First-principles data

Q: What does r2SCAN meta-GGA give for Pca2₁ ZrO2 with an uncompensated oxygen-vacancy concentration of 3.12% of the O sublattice ((111) film, biaxial strain of -2%, Zr32O62 cell, homogeneous reversal via Pbcm in which oxygen passes through the cation planes) (remark: not checked against measurements)?
A: The barrier height for polarization switching is 107.2 meV per formula unit, the relative energy of the reversed state (initial state = 0, dopants not redistributed) is -1.0 meV per formula unit and the P_sp (half the switching charge along c) is 63.5 μC cm⁻².